{"formula": "MoHO2I* → MoO2I* + H* on Mo(110)", "xc": "harmonic transition-state theory on optB88-vdW//rev-vdW-DF2", "remark": "the same calculation in rev-vdW-DF2 missed its lab check on barriers; a bond is so stretched that an adsorbate may be little more than its pieces", "log10 of the backward rate constant in s⁻¹ (300 °C, per site at unit coverages)": 7.6}